Simulation summary

Task: estimate the r2SCAN, with a core hole result for Zr3N4 (Pnma) (element: Zr).
Answer: average Zr 3d5/2 binding energy (core-hole method) 179.63 eV and largest Zr 3d5/2 core-level shift between any two sites 0.30 eV

Task: estimate the r2SCAN+rVV10 result for Na3WN3 (Cc).
Answer: net magnetic moment μ 0.00 μ_B/atom